First-principles data

Experiment gives HfN (B1 (NaCl type), Fm-3m) a superconducting temperature of 8.8 K (about 0% nonmetal vacancies). anisotropic Eliashberg theory in PBEsol predicts that hafnium(III) nitride (space group P6<sub>3</sub>/mmc) has a superconducting temperature by anisotropic Eliashberg theory of 0.2 K.